Computed values

r²SCAN+rVV10 gives Cs3Al2As3 [P21/m] an effective mass of holes in the b direction of 0.96 m_e, a hole effective mass at 2° from the c axis of 0.97 m_e and a hole effective mass at 2° from the a* axis of 13 m_e.
r2SCAN meta-GGA predicts that LaNbRuGe₂ [I4̄m2] has a partial DOS of La 5d states at E_F per eV and La atom of 0.38, a partial DOS of La 4f states at E_F per eV and La atom of 0.13, a partial DOS of Nb 4d states at E_F per eV and Nb atom of 1.29, a partial DOS of Ru 4d states at E_F per eV and Ru atom of 0.95, a partial DOS of Ge 4s states at E_F per eV and Ge atom of 0.017 and a partial DOS of Ge 4p states at E_F per eV and Ge atom of 0.18.
r²SCAN+rVV10 gives EuGdSe₂ [R3̄m] a λ_dip (reflectance) of 480 nm and a reflectivity at the dip wavelength of 10 %.
r²SCAN+U predicts that Sr₂Ca₂Mn₃FeO₁₂ [Pm] has a partial DOS of Sr 4d states at E_F per eV and Sr atom of 0.002, a partial DOS of Ca 3d states at E_F per eV and Ca atom of 0.002, a partial DOS of Mn 3d states at E_F per eV and Mn atom of 0.027, a partial DOS of Fe 3d states at E_F per eV and Fe atom of 0.15 and a partial DOS of O 2p states at E_F per eV and O atom of 0.073.
r2SCAN meta-GGA predicts that LaZrNi2 [P4/mmm] has a width of the hyperbolic region of 0.00 eV and an absorptive part ε_2 of the interband dielectric function averaged from 800 to 2500 nm of 31.
r2SCAN meta-GGA gives Tb₂RuB₆ [Pbam] an electron occupation of the 5d subshell per terbium atom of 2.1, an occupied Tb 5d band center relative to the Fermi level of -4.03 eV, an electron occupation of the 4d subshell per ruthenium atom of 7.0, an occupied Ru 4d band center relative to the Fermi level of -3.31 eV, an electron occupation of the 2p subshell per boron atom of 2.4 and an occupied B 2p band center relative to the Fermi level of -4.29 eV.
r2SCAN meta-GGA predicts that SrAgAu2Ga2 [P-3m1] has a principal component of the electric field gradient at the strontium site of -1.74 ×10²¹ V/m², an asymmetry parameter η of the Sr EFG tensor of 0.00, a Sr quadrupolar coupling constant C_Q (absolute value) of 12.9 MHz, a highest Sr NQR frequency of 2.14 MHz, a principal component of the electric field gradient at the silver site of 3.71 ×10²¹ V/m² and an asymmetry parameter η of the Ag EFG tensor of 0.00.
r²SCAN+rVV10 gives C6H3Br3O2 [P212121] an effective mass of holes in the c direction of 3.1 m_e and an a-axis hole mass m_h,a of 4.6 m_e.
r2SCAN meta-GGA predicts that Hf₆Ge₂B [P6̄2m] has a reflectivity for light of wavelength 450 nm of 50 %, a reflectivity for light of wavelength 550 nm of 57 %, a reflectivity for light of wavelength 633 nm of 56 % and a reflectivity for light of wavelength 650 nm of 55 %.
r2SCAN meta-GGA gives Tb₂Rh₃Ge₅ [Ibam] a density of electronic states at ε_F of 0.46 per eV per atom.
r2SCAN meta-GGA gives La₂ThRe₂N₆ [I4/mmm] an imaginary part of the dielectric constant due to interband transitions at 3 eV of 8.7 and an imaginary part of the dielectric constant due to interband transitions at 5 eV of 7.7.
r2SCAN meta-GGA gives MnCo₅Zn₂ [I4/mmm] a volume of 11.7 Å³ per atom.